First-principles data

| Crystal | Symmetry | Case | Functional | Remark | Result |
|---|---|---|---|---|---|
| tetragonal BaTiO3 | P4mm | Hf on Ti's site, in the growth that favours it most | r2SCAN with HSE06 band edges | By its imaginary polar vibration the perfect crystal would distort at 0 K, and these numbers are for the undistorted form | defect formation energy at mid-gap 0.18 eV |
| BaRhAsF | P4/nmm | - | DFT (r2SCAN) | - | lowest plasmon energy ħω_pl 21.84 eV; spectral width of the hyperbolic regime 0.40 eV |
| RbUBr4 | C2/c | - | r2SCAN+U shifted to the HSE06 gap | - | refractive index in the long-wavelength limit 2.87 |
| ZrCl3 | P63/mcm | - | LAK | in its own antiferromagnetic order | net magnetization 0.00 μB/atom |
| CrTiTaO6 | P-31c | - | r2SCAN + SOC | - | magnetocrystalline anisotropy energy per unit volume -0.048 MJ/m³; magnetic anisotropy energy (MAE) -0.028 meV per magnetic atom |
| Cs2NiFe(CN)6 | Fm-3m | at 300 K | DFT (r2SCAN) | - | upper cut-off frequency enclosing 50% of the integrated spectral thermal conductivity κ(ω) 109 cm⁻¹; upper cut-off frequency enclosing 90% of the integrated spectral thermal conductivity κ(ω) 232 cm⁻¹ |
| CrMnRuGe | I-4m2 | - | DFT (r2SCAN) | - | ΔEf -0.18 eV/atom |
| SrCd2P2 | P-3m1 | - | HSE06 + SOC | - | intrinsic a-axis thermopower at 900 K -479 uV/K; intrinsic Seebeck coefficient along the c axis at 900 K -78 uV/K |
| Fe3CoP4 | Pm | - | r2SCAN + SOC | - | magnetocrystalline anisotropy energy per unit volume 0.099 MJ/m³; magnetic anisotropy energy (MAE) 0.019 meV per magnetic atom |
| Fm-3m CsH(100) on Cm B4C(010) | - | - | r2SCAN+rVV10 | - | interface separation energy 0.58 J/m²; shortest interatomic distance across the interface 1.21 Å; interfacial dipole shift -2.04 eV |
| rock salt-structured MgO(001)–Ga(010) interface | - | - | r2SCAN+rVV10 | - | interfacial separation 3.01 Å |
| MnFe2Al3 | Pmmm | - | DFT (r2SCAN) | - | B0 126 GPa |
| CaMg2Au2Ga2 | R-3m | - | DFT (r2SCAN) | - | electric field gradient Vzz at Au 18.2 ×10²¹ V/m²; Au-site field-gradient asymmetry parameter 0.00; Au quadrupolar coupling magnitude 241 MHz; highest Au NQR frequency 120 MHz |
| NbO2 | P21/c | - | hybrid DFT (HSE06) | - | calculated lowest direct bandgap 0.90 eV |
| (O2)RhF5 | C2/m | - | r2SCAN+rVV10 | - | V/N 13.4 A^3/atom |
| Y4C2Sb | Cmcm | - | DFT (r2SCAN) | - | ΔEf -0.72 eV/atom |
| C14 Laves phase LuRu2 | - | - | r2SCAN + SOC | - | magnetocrystalline anisotropy energy per unit volume 0.49 MJ/m³; magnetic anisotropy energy (MAE) 0.079 meV per magnetic atom |
| Cd2Ge2As3P | C2 | - | r2SCAN+rVV10 | - | rms vibrational amplitude of Cd in the a direction at 298 K 0.129 Å; root mean square displacement (RMSD) of Cd along the crystallographic b axis at 298 K 0.121 Å; square root of the c-axis mean-square displacement (MSD) of Cd at 298 K 0.122 Å; rms vibrational amplitude of Ge in the a direction at 298 K 0.091 Å; root mean square displacement (RMSD) of Ge along the crystallographic b axis at 298 K 0.094 Å; square root of the c-axis mean-square displacement (MSD) of Ge at 298 K 0.095 Å |
| Rb2AuCl | Cmcm | - | r2SCAN+rVV10 | - | electric field gradient Vzz at Au 19.5 ×10²¹ V/m²; Au-site field-gradient asymmetry parameter 0.23; Au quadrupolar coupling magnitude 257 MHz; highest Au NQR frequency 130 MHz |
| Na5Hf2F13 | C2/m | tantalum atom occupying a hafnium lattice site | r2SCAN with HSE06 band edges | - | (-/0) CTL below the CBM 1.01 eV |
| 211 MAX phase Cr2AlC | - | - | DFT (r2SCAN) | - | θCW -108 K |
| MnP2S8 | P-1 | - | r2SCAN+rVV10 | - | density-of-states mass md* for holes 3.6 mₑ; effective valence band density of states (300 K) 1.7e+20 per cm³; energy separation to the next valence band of the same spin 0.06 eV |
| 1L-GeSe/1L-SnSe2 | - | - | r2SCAN+rVV10 | unreliable, as it has next to no gap | dipole-induced potential step at the interface -0.564 eV |
| LaAg2MnCl8 | P-1 | - | r2SCAN+U+rVV10 shifted to the HSE06 gap | - | α_dir(589 nm) 8.6 per μm |
| Sc3AuN | C2/c | 197Au Mössbauer spectrum | DFT (r2SCAN) | - | nuclear quadrupole splitting of Au -1.20 mm/s; electric field gradient Vzz at Au -11.3 ×10²¹ V/m²; Au-site field-gradient asymmetry parameter 0.02 |
| Sr2Bi2O2S3 | C2/m | europium atom occupying a bismuth lattice site, in the growth environment that most promotes this defect | r2SCAN with HSE06 band edges | - | defect formation energy at mid-gap 0.71 eV |
| SrGa2As2O7 | R32 | - | DFT (r2SCAN) | - | single-axis rms displacement u_rms (Sr, 298 K) 0.105 Å; single-axis rms displacement u_rms (Ga, 298 K) 0.096 Å; single-axis rms displacement u_rms (As, 298 K) 0.099 Å; single-axis rms displacement u_rms (O, 298 K) 0.141 Å |
| SiGe(110) [F-43m]/GaP(110) [F-43m] interface | - | - | r2SCAN+rVV10 with dielectric-dependent hybrid r2SCAN band edges | not checked against measurements | conduction-band offset (SiGe minus GaP) -0.40 eV |
| K2Pb2TeS2 | C2/m | - | r2SCAN+rVV10 shifted to the HSE06 gap | - | α_dir(589 nm) 5.6 per μm |
| Na2GdYO4 | I-4m2 | - | r2SCAN + SOC | - | orbital moment μL of Gd with magnetisation parallel to [110] 0.017 Bohr magnetons; orbital moment μL of Gd with magnetisation parallel to [1 −1 0] 0.017 Bohr magnetons |
| SrNiN | P4/mmm | - | DFT (r2SCAN) | - | (ρλ)_max (worst transport axis) 265 ×10⁻¹⁶ Ω m² |
| cubic perovskite CsYbF3 | - | - | HSE06 + SOC | The holes are so heavy that they may hop rather than move in bands, which the calculation assumes | S (undoped, 900 K) -602 uV/K |